Within optB88-vdW//rev-vdW-DF2, the reaction TaHCp2* → TaH(Cp)* + (Cp)* on N-terminated ε-TaN(10-11) (remark: the same calculation in rev-vdW-DF2 missed its lab check; an adsorbate's ring lies on the surface, and has nearly left its metal) is found to have an activation barrier from the adsorbed reactant of 0.50 eV.

A PKA on the O sublattice of ZnGaInO<sub>4</sub> (layered, Ga/Zn-ordered structure, axes b < a < c, bonded to 3 In and 1 Zn, 182-atom cell at 0 K, kicked along [-0.12 -1 0.98], 48° from pointing at a bonded neighbour, on a line that passes 0.6 Å from the Ga atom 4.5 Å ahead) was studied in r2SCAN molecular dynamics (remark: may be off, as a trajectory didn't conserve energy well), where its greatest kinetic energy of any other atom (after a recoil of 15.7 eV) equals 1.9 eV.

A C atom (in C2H6N; bonded to 3 H and N; one of 2 alike) of the adsorbed product of the step Ti(NMe2)4 → Ti(NMe2)3* + NMe2* on pristine copper (111) substrate (adsorbed at an areal density of 1.14/nm²) was studied in PBEsol ΔSCF on r2SCAN+rVV10 geometries (remark: not checked against measurements; the product may have lower forms), where its core-level C 1s binding-energy shift (relative to C bonded to 3 H and N in gaseous Ti(NMe2)4, a mean over 8 such atoms, after adding the adsorbate-free surface's work function) equals -0.79 eV.

Mg<sub>Au</sub> in Al<sub>2</sub>Au (No. 225) (chemical potentials bounded by the elemental phases or spontaneous vacancy formation, competing compounds not considered) was studied in RPBE on r2SCAN geometries (remark: not checked against measurements), where its solution energy (Au-rich, Mg from bulk Mg) equals 2.91 eV and its solution energy (Al-rich, Mg from bulk Mg) equals 1.65 eV.

Within rev-vdW-DF2, a single Cl adatom on 4% biaxially tensile-strained freestanding monolayer 2H-WS<sub>2</sub> is found to have a most stable charge with Fermi level in mid gap of 0.00 e.

Within HSE06, Fe on Ga's site in Ga3AlP4 (P-43m) (an ordered alloy) (remark: less sure for a partly filled d or f shell; this method missed its lab check) is found to have a transition level above valence band (0/-1) of 0.77 eV and a transition level below conduction band (0/-1) of 1.52 eV.

Cr<sub>Si</sub> in 3C-SiC (total spin moment of 1 μB in the +1 charge state and 2 μB in the 0 charge state) was studied in r2SCAN, where its mass-weighted displacement ΔQ between the charge states (+1/0) equals 0.52 amu^½ Å and its largest displacement of an atom between the charge states (+1/0) equals 0.05 Å.

Co migration by the vacancy mechanism in Mo3Al (Pm-3n) (on Mo's site, paired with a vacancy of Mo) was studied in optB86b-vdW on r2SCAN geometries (remark: not checked against measurements; an upper bound; activation energies built on it missed their lab check), where its migration barrier (along [001]) equals 2.84 eV, its upper bound on the migration barrier (in all three dimensions) equals 2.95 eV and its top of the highest hop in which the guest moves (above the lowest guest-vacancy pair) equals 2.17 eV.

Within HISS, a regular O site near the amorphous SiO<sub>2</sub>/β-Ga<sub>2</sub>O<sub>3</sub>(-201) interface (1.0 Å into the β-Ga2O3 from interface 1, total charge +1, reaction: O-H → H on another O, sought towards the channel's middle) (remark: one path at one site in one model; not checked against measurements) is found to have a forward barrier of 1.96 eV, a reverse barrier of 1.93 eV and a reaction energy (final less initial state) of 0.03 eV.

Hf<sub>0.5</sub>Zr<sub>0.5</sub>O<sub>2</sub>:(La,W) in the polar Pca2₁ phase, on 12.5% and 6.25% of cation sites respectively (zero stress, single Hf<sub>13</sub>Zr<sub>13</sub>La<sub>4</sub>W<sub>2</sub>O<sub>64</sub> SQS, homogeneous polarization switching via Pbcm, O ions crossing the cation planes) was studied in HSE06 on r2SCAN+rVV10 geometries (remark: not checked against measurements), where its switching barrier equals 182.6 meV per formula unit.

the silicon nitride wet-etch step in which two HF molecules cleave the Si-N bond of the model cluster Si(NH<sub>2</sub>)F<sub>2</sub>-NHSiH<sub>3</sub> in water (3 additional explicit water molecules, 1 M preassociated etchant, associative pathway) was studied in ωB97M-V/C-PCM//B3LYP-D4 (remark: this method missed its lab check; no saddle was found, so a constrained structure stands in for it), where its Gibbs energy of the fourth transition state relative to the separated reactants (Si-N breaks, 25 °C) equals -63.1 kJ/mol.

Within r2SCAN+rVV10, the reaction AlHMe2 → AlMe2* + H* (dissociative adsorption) on clean platinum (111) surface (A = 1.07 nm² per surface cell) (remark: not checked against measurements; its electronic state is in doubt; other bonds change too) is found to have a reaction energy (from the separated reactants to the product) of -3.91 eV.

Within binary-encounter-Bethe (BEB) theory on G0W0 levels//ωB97X-D3(BJ), gaseous Co(iPr-amd)2 (name: bis(N,N'-diisopropylacetamidinato)cobalt) (remark: not checked against measurements) is found to have a peak total electron-impact ionization cross section of 59.6 Å² and an electron energy at the peak of the ionization cross section of 76 eV.

The reaction Si-O + HCl → Si-Cl + H-O of one molecule with one Si-O bond in vitreous Si<sub>4</sub>O<sub>5</sub>N<sub>2</sub> (at a typical Si–O–Si linkage of 117°, breaking bond 1.64 Å, target Si bonded to 3 O and 1 N, leaving O to 2 Si) was studied in r2SCAN on r2SCAN+rVV10 geometries (remark: barely checked against measurements; a learned potential made the glass; probably about 0.2 eV too low, to judge by coupled cluster on molecules), where its transition-state energy (relative to the free gas and the empty glass) equals 2.11 eV and its activation barrier (from the molecule's lowest state beside the bond) equals 0.93 eV.

An N atom (bonded to 2 Al at 1.84 to 1.96 Å and 2 Ga at 1.90 to 1.91 Å; 4.6 Å from the defect's centre; 1.3 Å into the Al0.25Ga0.75N from the interface at the N face (000-1) of Al0.25Ga0.75N) at an N vacancy (charge +2; spin moment 1 μB; 5.8 Å into the Al0.25Ga0.75N from the interface at the N face (000-1) of Al0.25Ga0.75N) in a stack of Si<sub>3</sub>N<sub>4</sub> on polar-face Al<sub>0.25</sub>Ga<sub>0.75</sub>N was studied in PBEsol ΔSCF on HSE06 geometries (remark: atoms' shifts narrowly missed their lab check; one small model of the interface; the mean of any spin-split line), where its core-level N 1s binding-energy shift (relative to the mean line inside the Al0.25Ga0.75N without the defect) equals 0.33 eV.

Within HSE06, interstitial O near the interface of Si2N2O on Si(001) (0.3 Å into the Si from interface 2, bonded to 2 Si at charge 0, bonded to 2 Si at charge -2) (remark: one site in one model; one charge is only metastable; its rebonding leaves an atom further out short of a bond; the defect moves or rebonds away from this site; this method missed its lab check; includes rebonding) is found to have a mass-weighted displacement ΔQ between the charge states (0/-1) of 21.7 amu^½ Å.

Within LAK on r2SCAN geometries, an O atom (bonded to 3 In and 1 Ga at 2.00 to 2.20 Å) in amorphous InGaO_x (In/Ga = 2/1) (no defects, quench #6) (remark: such values missed their lab check; a learned potential made the glass) is found to have a quadrupole coupling C_Q of ¹⁷O of -1.64 MHz.

an O vacancy holding one H in amorphous In-La oxide (In:La = 5:1) was studied in DD-PBE0 (remark: a learned potential made the glass; not checked against measurements; leaves out levels buried in the valence band; some of its traps are shallow in r2SCAN, and may ionise in a larger cell), where its standard deviation over sites of the filled Kohn-Sham defect level (charge -1) equals 0.52 eV.

Within RPBE//rev-vdW-DF2, N<sub>2</sub>* → 2 N* on Al/Ru-terminated RuAl(110) is found to have an activation barrier from the adsorbed reactant of 2.30 eV and an energy of the transition state relative to the gas-phase reactant of 1.78 eV.

Within r2SCAN+rVV10, acetylacetone (enol) adsorbed on bare IrO2(110) (coverage 0.83 per nm², intact) (remark: the thin slab distorts; at best metastable, as a reacted form is lower in r2SCAN+rVV10) is found to have a net Bader charge on the adsorbate of 0.42 e and a work function change on adsorption of -0.89 eV.

Within HSE06+D3(BJ)//r2SCAN+rVV10, Au4 cluster adsorbed on clean InP(110) (most favorable adsorption geometry found, cluster unreacted with the surface) (remark: the same calculation in r2SCAN+rVV10 missed its lab check; rests on an intact structure that is metastable against reacting with the surface; the flat form isn't level) is found to have a binding energy per atom against isolated adatoms (positive if bound) of 0.61 eV, a binding energy per atom against free atoms (positive if bound) of 2.97 eV and an energy to split into adsorbed clusters of 2 and 2 atoms of 0.04 eV.

Within r2SCAN, Se-doped β-Ga<sub>2</sub>O<sub>3</sub> (C2/m, 4.17% of Ga sites substituted, 1.6×10²¹ cm⁻³) (neutral impurity under periodic boundary conditions, site surrounded by 4 O, site-symmetry group m (C<sub>s</sub>), cell held at the undoped r2SCAN lattice, without spin-orbit coupling) (remark: not checked against measurements; another form is close in energy, and other methods may prefer it) is found to have a shift on doping of the lowest level into which the conduction band edge splits (minority spin) of -2.338 eV, a spectral weight of the lowest level into which the conduction band edge splits (minority spin) of 15 %, a shift on doping of the second-lowest level into which the conduction band edge splits (minority spin) of 0.294 eV and a spectral weight of the second-lowest level into which the conduction band edge splits (minority spin) of 79 %.

Within HSE06 on r2SCAN geometries, a Zn atom (bonded to 4 O; 3.23 Å from the defect) at an O vacancy (charge +2; the missing O was bonded to 4 Zn; nearest metals Zn at 2.4 Å, Zn at 2.5 Å, Zn at 2.7 Å, Zn at 2.8 Å and Zn at 3.2 Å) in amorphous GaZnO_x (Ga/Zn = 1/2) (remark: such values missed their lab check; a learned potential made the glass) is found to have a quadrupole coupling C_Q of ⁶⁷Zn of 19.1 MHz.

the surface reaction Rh(CH<sub>2</sub>CHCH<sub>2</sub>)<sub>3</sub>_ads → Rh(CH<sub>2</sub>CHCH<sub>2</sub>)<sub>2</sub>(CH<sub>2</sub>CHCH)_ads + H_ads on Rh(211) with 2.2 × 10¹⁴ cm⁻² of preadsorbed CH<sub>2</sub>CHCH<sub>2</sub> (in-plane cell area 1.78 nm²) was studied in RPBE//rev-vdW-DF2 (remark: the reactant is unbound in this method, so this means little), where its activation barrier from the adsorbed reactant equals 0.17 eV.